DFT results

Formula, Symmetry, Functional, dip position in the reflection spectrum [nm], dip reflectance [%]
orthorhombic CoGaGe₂, Cmcm, r2SCAN meta-GGA, 510, 54
monoclinic Ag₅GaTe₆, C2/m, r2SCAN+rVV10, 450, 32
tetragonal CoNiPt, I4mm, r2SCAN meta-GGA, 660, 66
BaAl2, P6/mmm, r2SCAN meta-GGA, 650, 21
Hf4MoPd, P4/mmm, r2SCAN meta-GGA, 580, 50
K3Ag2Cl6, I4/mmm, r2SCAN+rVV10, 440, 3
Mg2Zn2Al, P4/mbm, r2SCAN meta-GGA, 600, 65
tetragonal Ta₂NbIn, P4/mmm, r2SCAN meta-GGA, 550, 51
trigonal LaYZn₂In₂, P3̄m1, r2SCAN meta-GGA, 460, 41
cubic OsBe₄Si, F4̄3m, r2SCAN meta-GGA, 520, 41
Sc4IrPt3, Pmmm, r2SCAN meta-GGA, 420, 20
MgMnPt6, P4/mmm, r2SCAN meta-GGA, 550, 58